Calculated properties

We ran r2SCAN on Sr3CrN3 (P63/m) and found that its theoretical band gap is 0.00 eV. We ran HSE06 with spin-orbit coupling on PbAl2Te4 (P4/nbm) and found that its theoretical band gap is 1.18 eV. When NaAu2P (P4/nmm) is calculated with HSEsol, the theoretical band gap is 0.00 eV. We ran r2SCAN on LuScIr6B4 (P6/mmm) and found that its theoretical band gap is 0.00 eV. When CsRhPd4As3 (Cmcm) is calculated with r2SCAN, the theoretical band gap is 0.00 eV. When Tl3OI (P6_3/mmc) is calculated with an optimally tuned hybrid with spin-orbit coupling, the theoretical band gap is 1.87 eV. We ran HSE06 on B6P (R-3m) and found that its theoretical band gap is 3.21 eV. In experiments on it, the band gap is 3.3 eV (boron carbide type, 300 K, indirect, E perpendicular to c, optical absorption). We ran HSE06+D3 on PdPtBr4 (R-3) and found that its theoretical band gap is 1.95 eV. When Yb6Ni3Al7O24 (I-43d) is calculated with r2SCAN+U, the theoretical band gap is 1.04 eV. We ran r2SCAN on K2Fe3As4 (Ibam) and found that its theoretical band gap is 0.14 eV. When SrSi(PO4)2 (C2/m) is calculated with HSE06, the theoretical band gap is 7.49 eV. We ran HSE06 on NaZn2InSe4 (R-3m) and found that its theoretical band gap is 2.10 eV. We ran r2SCAN+rVV10 on CsCuNpTe3 (Cmcm) and found that its theoretical band gap is 0.73 eV. We ran DD-r2SCANH with spin-orbit coupling on NaLuO2 (R-3m) and found that its theoretical band gap is 7.10 eV. We ran r2SCAN on K5Mo11O31 (Amm2) and found that its theoretical band gap is 0.00 eV. We ran HSE06 on RbGeH3 (P2_1/m) and found that its theoretical band gap is 3.08 eV. We ran HSE06 on Mn3O(CN2)2 (R-3m) and found that its theoretical band gap is 3.30 eV. We ran HSE06 on NbSeIBr2 (P2/c) and found that its theoretical band gap is 1.66 eV. We ran HSE06 on AsTeCl (P6_3mc) and found that its theoretical band gap is 1.66 eV. When KCuF4 (I4/mcm) is calculated with HSE06, the theoretical band gap is 4.24 eV. We ran r2SCAN on Li3BeCd2P3 (Cc) and found that its theoretical band gap is 1.59 eV. We ran r2SCAN+rVV10 on Al(OH)F2·H2O (C2/m) and found that its theoretical band gap is 6.39 eV. We ran HSE06 on AlP (Cmc2_1) and found that its theoretical band gap is 2.59 eV. As measured, AlP (phase not stated) has a band gap of 2.5 eV (indirect, at low temperature). We ran GW (G₀W₀@r2SCAN) on Cs2GeF6 (Fm-3m) (start: r²SCAN) and found that its theoretical band gap is 11.32 eV.